ordered W0.25Mo0.75S0.25Se1.75, ultrathin sheet, under an in-plane biaxial strain of -2%
functional: WC
remark: doubtful
EA: 3.81 eV

ordered W0.5Mo0.5O3, ultrathin sheet, under an in-plane biaxial strain of +0.75%
functional: revTPSS
remark: doubtful
EA: 6.85 eV

BrO3, ultrathin sheet
functional: DFT (r2SCAN)
EA: 7.24 eV

SnGeSe4, sheet, +1.2% biaxial strain in its plane
functional: SCAN
EA: 5.61 eV

OSSn2, ultrathin sheet
functional: SCAN
remark: doubtful
EA: 3.55 eV

MoTe2, ultrathin sheet
functional: DFT (PBE)
EA: 3.80 eV

AgBiCl4, ultrathin sheet, uniaxial strain of +4% parallel to the shortest primitive vector, no Poisson relaxation
functional: HSE06@PBE
EA: 4.52 eV

ordered Sn0.5Ge0.5Se, ultrathin sheet, in-plane uniaxial ε = +1.6%, ⊥ shortest lattice translation
functional: DFT (PBE)
remark: doubtful
EA: 3.35 eV

Ti2S3Se, sheet
functional: DFT (PBEsol)
EA: 5.91 eV

BiS3Sb, ultrathin sheet, at the lattice parameters of BiSbSe3
functional: DFT (PBEsol)
remark: doubtful
EA: 5.76 eV

Se5TeW3, ultrathin sheet
functional: DFT (PBEsol)
remark: doubtful
EA: 3.33 eV

PtS2, ultrathin sheet
functional: rSCAN
EA: 4.71 eV

CdF2, ultrathin sheet, uniaxial strain of +3.2% parallel to the shortest primitive vector, no Poisson relaxation
functional: RPBE
EA: 4.57 eV

GaS, ultrathin sheet, at the lattice parameters of GaSe
functional: HSE06@PBE
EA: 4.48 eV

Sn3Se4S2, sheet, +1% uniaxial strain in its plane, at right angles to a shortest lattice vector
functional: HSE06@PBE
EA: 5.06 eV

HfO3TeZr, ultrathin sheet, +2% uniaxial strain along the shortest lattice vector
functional: DFT (PBE)
remark: doubtful
EA: 4.26 eV